{"formula": "WOCl4 adsorbed on bare W(110)", "case": "coverage 0.88 per nm², intact", "xc": "rev-vdW-DF2", "remark": "partly dissociated, with a bond stretched by over 18%; at best metastable, as a reacted form is lower in r2SCAN+rVV10", "shortest W(ads)–W(surf) bond [Å]": 2.64}